When the band of the antisymmetric Si-O stretch of O bonded to two Si (one mode per cell) at the reacting site after the step O-SiH2I* + H2O → O-SiH2(OH)* + HI (earlier: SiH2I2 binds at O-H and loses I as HI) on OH-terminated α-cristobalite SiO2(101) with 4.9 single Si-OH groups per nm² (1.6 nm² cell) is calculated with rev-vdW-DF2 (remark: not checked against measurements; the product may have lower forms), the IR intensity per cell with the field normal to the surface is 270 km/mol.

We ran PBEsol on the band of the antisymmetric deformation of SiH3 bonded to Ge (2 modes per cell) at the reacting site after the step SiH3CH3(g) → SiH3* + CH3* (at the two atoms of one dimer (bare Ge and bare Ge)) on otherwise H-covered Si(001)-2×1 (2.4 nm² cell) (remark: not checked against measurements; the product may have lower forms; rough, from few k-points) and found that its in-plane infrared intensity Ix + Iy per cell is 130 km/mol.